Simulation summary

Within r2SCAN meta-GGA, an O atom (bonded to 1 In, 1 Ga and 2 Zn; 3.23 Å from the defect) at interstitial H (charge +1; as a hydroxyl; nearest metals In at 2.4 Å, In at 2.6 Å, Zn at 2.8 Å, Zn at 2.8 Å and Ga at 2.8 Å) in a-InGaZnO4 cooled at a rate of 270 × 10¹² K/s (remark: not checked against measurements; a learned potential made the glass; without the cell's charged background, about 0.2 eV higher per unit of positive charge; with the core hole its sign may differ) is found to have an initial-state O 1s binding energy relative to the average for oxygen in the defect-free film of 0.70 eV and an initial-state O 1s core-level binding energy shift relative to the same atom in the defect-free structure of 0.34 eV. Within r2SCAN meta-GGA, an O atom (bonded to 2 In and 1 Ga; 3.22 Å from the defect) at interstitial H (charge -1; as a hydroxyl; nearest metals Ga at 2.4 Å, Zn at 2.6 Å, Zn at 2.8 Å, In at 2.9 Å and Ga at 3.0 Å) in amorphous 4:2:3 indium-gallium-zinc oxide (remark: not checked against measurements; a learned potential made the glass; metals trap two of the electrons, and in HSE06 such forms are almost never as stable as charge +1; without the cell's charged background, about 0.2 eV higher per unit of positive charge; with the core hole its sign may differ) is found to have an initial-state O 1s binding energy relative to the average for oxygen in the defect-free film of -0.40 eV and an initial-state O 1s core-level binding energy shift relative to the same atom in the defect-free structure of 0.22 eV. An O atom (bonded to 2 In, 1 Ga and 1 Zn; 2.89 Å from the defect) at interstitial H (charge -1; as H on metal; nearest metals In at 1.9 Å, In at 1.9 Å, Ga at 2.7 Å, Zn at 3.0 Å and Zn at 3.0 Å) in amorphous 3:1:1 indium-gallium-zinc oxide was studied in r2SCAN meta-GGA (remark: not checked against measurements; a learned potential made the glass; usually not the lowest form at this charge; includes a lasting rearrangement of the glass; without the cell's charged background, about 0.2 eV higher per unit of positive charge; with the core hole its sign may differ), where its initial-state O 1s binding energy relative to the average for oxygen in the defect-free film equals 0.72 eV and its initial-state O 1s core-level binding energy shift relative to the same atom in the defect-free structure equals -0.10 eV. Within r2SCAN meta-GGA, an O atom (bonded to 1 In, 1 Ga and 2 Zn; 2.44 Å from the defect) at interstitial H (charge -1; as H on metal; nearest metals Ga at 1.7 Å, Ga at 1.8 Å, In at 2.7 Å, Zn at 3.0 Å and Ga at 3.3 Å) in amorphous In-Ga-Zn oxide (In:Ga:Zn = 2:1:2) (remark: not checked against measurements; a learned potential made the glass; usually not the lowest form at this charge; without the cell's charged background, about 0.2 eV higher per unit of positive charge; with the core hole its sign may differ) is found to have an initial-state O 1s binding energy relative to the average for oxygen in the defect-free film of 0.09 eV and an initial-state O 1s core-level binding energy shift relative to the same atom in the defect-free structure of -0.15 eV.